1. HfZrO4 [Pc], S on O's site, polar orthorhombic phase, Hf and Zr in alternate (001) planes, charge -1, spin 1/2, on the O site with 1 Hf and 2 Zr at a mean 2.11 Å, about C1 symmetry, nucleus: Zr with 7 O at 2.09 to 2.22 Å, 3.19 Å from the atom with the most spin: HSE06 hybrid DFT (remark: hardly checked against measurements for such a metal; much of the isotropic part may be the PAW potential's error; the isotropic part is numerically unsure by about 3 MHz; the orbital term is left out, and may be large; the isotropic part lacks core polarization) ⁹¹Zr Fermi contact term A<sub>iso</sub> 34.3 MHz
2. ZrSiO<sub>4</sub> [I4<sub>1</sub>/amd, tetragonal], Y<sub>Zr</sub>-H<sub>i</sub> associate, charge -1, spin 1/2, about C1 symmetry, nucleus: Zr with 8 O at 2.16 to 2.35 Å and 1 H at 2.55 Å, with the most spin: PBEsol on HSE06 geometries (remark: hardly checked against measurements for such a metal; this charge is never the stable one; much of the isotropic part may be the PAW potential's error; the isotropic part is numerically unsure by about 3 MHz; the orbital term is left out, and may be large; the isotropic part lacks core polarization) ⁹¹Zr Fermi contact term A<sub>iso</sub> 95.6 MHz